diamond cubic Si, C–Te defect pair (C_Si–Te_Si), charge +1, spin 1/2, about C3v symmetry, nucleus: Si with 4 Si at 2.35 to 2.36 Å, 3.35 Å from the atom with the most spin, mean of 3 alike by DD-PBE0 on HSE06 geometries (remark: sensitive to the k-mesh) → Voronoi spin population of the atom 0.032 electrons
hexagonal La2O3, Y–Y defect pair (Y_La–Y_La), charge -1, spin 1/2, about C1 symmetry, nucleus: La with 7 O at 2.31 to 2.74 Å, 3.97 Å from the atom with the most spin by r2SCAN on HSE06 geometries (remark: the defect's images may have set the spin's place) → Voronoi spin population of the atom 0.008 electrons
BN (F-43m, No. 216), C–H defect pair (C_B–H_i), charge -1, spin 1/2, about Cs symmetry, nucleus: C with 1 H at 1.03 Å and 2 N at 1.44 Å, part of the defect and with the most spin by r2SCAN on HSE06 geometries (remark: this charge is never the stable one) → Voronoi spin population of the atom 0.446 electrons
4H-SiC, Re at the Si position (Re_Si), 4H polytype, charge +2, spin 1/2, on the quasi-cubic site of Si, about C1 symmetry, nucleus: Si with 4 C at 1.86 to 1.93 Å, 3.11 Å from the atom with the most spin by DD-PBE0 on HSE06 geometries → Voronoi spin population of the atom 0.014 electrons
Ge-I, substitutional Pt impurity (Pt_Ge), at the measured lattice, charge +1, spin 1/2, about C3v symmetry, nucleus: Ge with 1 Pt at 2.41 Å and 3 Ge at 2.44 to 2.48 Å, 2.41 Å from the atom with the most spin, mean of 3 alike by hybrid DFT (HSE06) (remark: sensitive to the k-mesh) → Voronoi spin population of the atom 0.037 electrons, s-projected spin magnetization within the atom's PAW sphere 0.001 electrons, integrated p spin density inside the atomic PAW sphere 0.009 electrons, atomic d spin population ρd (PAW sphere) 0.004 electrons
ferroelectric orthorhombic HfO2, Al–Y defect pair (Al_Hf–Y_Hf), charge -1, spin 1/2, about C1 symmetry, nucleus: Hf with 7 O at 2.02 to 2.29 Å, 2.29 Å from the atom with the most spin by DD-PBE0 on HSE06 geometries (remark: this charge is never the stable one; the electron may be partly the host's own) → Voronoi spin population of the atom -0.007 electrons
cubic Y2O3, Ni at the Y position (Ni_Y), charge 0, spin 1/2, on the Y site with 6 O at a mean 2.28 Å, about Ci symmetry, nucleus: Y with 6 O at 2.20 to 2.35 Å, 4.0 Å from the atom with the most spin, mean of 2 alike by hybrid DFT (HSE06) → Voronoi spin population of the atom 0.002 electrons, integrated p spin density inside the atomic PAW sphere 0.001 electrons, atomic d spin population ρd (PAW sphere) 0.001 electrons
HfSiO4 (I41/amd, No. 141), F–Si defect pair (F_O–Si_Hf), charge 0, spin 1/2, about C1 symmetry, nucleus: F with 1 Si at 1.62 Å and 1 Hf at 2.43 Å, part of the defect, 2.78 Å from the atom with the most spin by r2SCAN on HSE06 geometries → Voronoi spin population of the atom 0.040 electrons
HfZrO4 (Pc, No. 7), C–Si defect pair (C_O–Si_Hf), polar orthorhombic phase, Hf and Zr in alternate (001) planes, charge +1, spin 1/2, on the O site with 2 Hf and 1 Zr at a mean 2.11 Å, about C1 symmetry, nucleus: Zr with 7 O at 2.02 to 2.87 Å and 1 C at 2.45 Å, 2.45 Å from the atom with the most spin by PBEsol on HSE06 geometries → Voronoi spin population of the atom -0.004 electrons
corundum (Al2O3), La–La defect pair (La_Al–La_Al), charge +1, spin 1/2, about C1 symmetry, nucleus: La with 10 O at 2.15 to 3.01 Å, part of the defect, 4.11 Å from the atom with the most spin by PBEsol on HSE06 geometries → Voronoi spin population of the atom 0.039 electrons
alpha-GaN, Mn–N defect pair (Mn_Ga–N_i), charge 0, spin 5/2, about C1 symmetry, nucleus: Ga with 4 N at 1.92 to 1.96 Å, 3.13 Å from the atom with the most spin by PBEsol on HSE06 geometries (remark: a state with opposed spins is lower; not HSE06's ground state) → Voronoi spin population of the atom 0.013 electrons
InGaZnO4 (P2/m, No. 10), W–F defect pair (W_In–F_i), Ga and Zn ordered in rows, charge +1, spin 1/2, on the In site with 6 O at a mean 2.19 Å, about Cs symmetry, nucleus: In with 6 O at 2.12 to 2.32 Å, 3.32 Å from the atom with the most spin, mean of 2 alike by DD-PBE0 on HSE06 geometries (remark: sensitive to the k-mesh) → Voronoi spin population of the atom 0.001 electrons
monoclinic ZrO2, S at the O position (S_O), charge -1, spin 1/2, on the O site with 3 Zr at a mean 2.09 Å, about C1 symmetry, nucleus: Zr with 6 O at 2.15 to 2.29 Å and 1 S at 2.42 Å, with the most spin by DD-PBE0 on HSE06 geometries → Voronoi spin population of the atom 0.359 electrons
beta-Si3N4, C–Hf defect pair (C_Si–Hf_Si), charge -3, spin 1/2, about C1 symmetry, nucleus: Si with 4 N at 1.69 to 1.75 Å, 4.06 Å from the atom with the most spin by DD-PBE0 on HSE06 geometries → Voronoi spin population of the atom 0.007 electrons
cubic GaP, Zn–H defect pair (Zn_Ga–H_i), charge -1, spin 1/2, about Cs symmetry, nucleus: Ga with 4 P at 2.37 to 2.58 Å, with the most spin by r2SCAN on HSE06 geometries (remark: this charge is never the stable one) → Voronoi spin population of the atom 0.255 electrons
tetragonal GeO2, Tc at the Ge position (Tc_Ge), charge +2, spin 1/2, about D2h symmetry, nucleus: Ge with 6 O at 1.85 to 1.99 Å, 3.5 Å from the atom with the most spin, mean of 4 alike by PBEsol on HSE06 geometries → Voronoi spin population of the atom 0.004 electrons
low quartz (SiO2), S–Sn defect pair (S_O–Sn_Si), charge +3, spin 1/2, about C1 symmetry, nucleus: Si with 4 O at 1.57 to 1.75 Å, 2.95 Å from the atom with the most spin by DD-PBE0 on HSE06 geometries → Voronoi spin population of the atom 0.001 electrons
zinc blende GaAs, Pd at the Ga position (Pd_Ga), charge 0, spin 3/2, about Td symmetry, nucleus: Pd with 4 As at 2.45 to 2.46 Å, part of the defect and with the most spin by PBEsol on HSE06 geometries (remark: the ground state is unsure) → Voronoi spin population of the atom 0.743 electrons
anatase TiO2 (I41/amd), Cr on Ti's site, charge 0, spin 1, about C2v symmetry, nucleus: Ti with 6 O at 1.86 to 2.04 Å, 3.02 Å from the atom with the most spin, mean of 2 alike by PBEsol on HSE06 geometries → Voronoi spin population of the atom 0.016 electrons
zinc blende SiGe, Fe at the Si position (Fe_Si), an ordered alloy, charge 0, spin 2, about C3v symmetry, nucleus: Si with 4 Ge at 2.40 to 2.42 Å, 3.92 Å from the atom with the most spin, mean of 3 alike by PBEsol on HSE06 geometries (remark: not a gapped ground state in this method) → Voronoi spin population of the atom 0.018 electrons
wurtzite AlN, Ga–Y defect pair (Ga_Al–Y_Al), charge +1, spin 1/2, about C1 symmetry, nucleus: Y with 5 N at 2.14 to 2.85 Å, part of the defect, 2.2 Å from the atom with the most spin by r2SCAN on HSE06 geometries → Voronoi spin population of the atom 0.050 electrons
zinc-blende InP (F-43m), In on P's site, charge -1, spin 1/2, about Cs symmetry, nucleus: In with 4 P at 2.55 to 2.56 Å, 6.51 Å from the atom with the most spin, mean of 2 alike by PBEsol on HSE06 geometries → Voronoi spin population of the atom 0.015 electrons
sinoite (Si2N2O), B–F defect pair (B_Si–F_O), charge -1, spin 1/2, about C1 symmetry, nucleus: F with 1 Si at 1.69 Å, part of the defect, 1.69 Å from the atom with the most spin by PBEsol on HSE06 geometries (remark: this charge is never the stable one) → Voronoi spin population of the atom 0.118 electrons